Q: What does r²SCAN give for In2Nb5Ti4 (C2/m, No. 12)?
A: The plasma frequency is 2.94 eV, the rms Fermi velocity is 2.64 ×10⁵ m/s, the resistivity times mean free path is 16.3 ×10⁻¹⁶ Ω m², the lowest plasma frequency is 2.06 eV, the highest plasma frequency is 4.09 eV and the resistivity times mean free path along best axis is 8.93 ×10⁻¹⁶ Ω m².

Q: What does r2SCAN+U give for F8NpRbTl2 (I-4m2, No. 119)?
A: The volume is 19.0 Å³/atom.